Calculated properties

When Sr2Ge3O8 [C2/m, #12] is calculated with r2SCAN0, the formation enthalpy is -2.33 eV per atom. We ran r2SCAN+rVV10 on ThOSe [P4/nmm, #129] and found that its formation enthalpy is -3.27 eV per atom. When Ag2CdSiTeS3 [Cm, #8] is calculated with HSE, the formation enthalpy is -0.47 eV per atom. We ran r2SCAN+rVV10 on AsPO5 [P2_12_12_1, #19] and found that its formation enthalpy is -1.79 eV per atom. When filled skutterudite CaFe4Sb12 is calculated with r²SCAN, the formation enthalpy is -0.08 eV per atom. When La5SbTe4 [I4/m, #87] is calculated with r2SCAN+rVV10, the formation enthalpy is -1.80 eV per atom. When AlS [P6_3/mmc, #194] is calculated with r2SCAN+rVV10, the formation enthalpy is -1.01 eV per atom. We ran r²SCAN on Gd2MgNi2 [P4/mbm, #127] and found that its formation enthalpy is -0.28 eV per atom. We ran r²SCAN on Cr3BO6 [Pnma] and found that its formation enthalpy is -2.46 eV per atom. We ran r²SCAN on Mg2ZrO4 [P4_122, #91] and found that its formation enthalpy is -3.24 eV per atom. When Th3In [Pm-3m, #221] is calculated with r2SCAN+rVV10, the formation enthalpy is -0.22 eV per atom. We ran r2SCAN+rVV10 on Sb2Se2S [Pnma, #62] and found that its formation enthalpy is -0.29 eV per atom. When RbCeTe2 [R-3m] is calculated with r2SCAN+rVV10, the formation enthalpy is -1.67 eV per atom. We ran r²SCAN on Ti5TaN6 [C2/m, #12] and found that its formation enthalpy is -1.81 eV per atom. We ran r²SCAN on SrCaZn [Pnma, #62] and found that its formation enthalpy is -0.13 eV per atom. When KNa2P [Pmmn] is calculated with r2SCAN+rVV10, the formation enthalpy is -0.42 eV per atom.